Calculated properties

B<sub>2</sub>MgO<sub>5</sub>Sr in P2<sub>1</sub>, monoclinic by HSE06 hybrid DFT => theoretical band gap 6.82 eV
Al<sub>3</sub>MoO<sub>6</sub> in R32, rhombohedral by r2SCAN+U => energy of the lowest non-ferromagnetic order relative to the ferromagnetic state -697 meV per magnetic atom
Ge<sub>2</sub>Sc in Cmcm, orthorhombic by r2SCAN meta-GGA => shear modulus G 60 GPa, Young's modulus E 146 GPa
ordered Sn<sub>0.1</sub>Si<sub>0.9</sub> in Cc, monoclinic by r2SCAN meta-GGA => ρ<sub>calc</sub> 2.89 g/cm3, energy above the lowest-energy combination of other phases 49 meV per atom, cohesive energy 4.48 eV per atom
Y3AlO6 in Cmc21 by HSE06 hybrid DFT => theoretical band gap 6.10 eV
NbP<sub>2</sub> in C2/m, monoclinic by r2SCAN meta-GGA => bulk modulus B<sub>0</sub> 160 GPa
Ag2CdSnS4 in Pm, (102) surface by r2SCAN+rVV10 (remark: perhaps lowered by a distortion) => surface energy 0.42 J/m2
ordered Mg<sub>0.5</sub>Zn<sub>0.5</sub>As in P2<sub>1</sub>2<sub>1</sub>2<sub>1</sub>, orthorhombic by r2SCAN+rVV10 => magnetic moment per atom 0.00 μB/atom
ordered Sc<sub>0.8</sub>In<sub>0.2</sub>N in I4/m, tetragonal by DD-RSH-CAM with spin-orbit coupling => theoretical band gap 2.12 eV
Li<sub>3</sub>Se<sub>4</sub>TiTl(101) in Pnma, orthorhombic by r2SCAN+rVV10 => VBM depth below vacuum 5.20 eV
AuNTh in P4/nmm, tetragonal by r2SCAN meta-GGA => V/N 20.3 Å³/atom
Mg<sub>2</sub>Tm in P4/nmm, tetragonal by r2SCAN meta-GGA => ρ<sub>calc</sub> 4.79 g/cm3
Th3Pd3Sb4 in I-43d by HSE06 hybrid DFT => theoretical band gap 1.15 eV
Ba5In3HfTa3O18 in P3m1 by r2SCAN meta-GGA => V/N 14.8 Å³/atom
CaLaRuSn in Pnma by r2SCAN meta-GGA => theoretical band gap 0.00 eV
Nb<sub>2</sub>Si in Pnma, orthorhombic by r2SCAN meta-GGA => heat of formation -0.65 eV per atom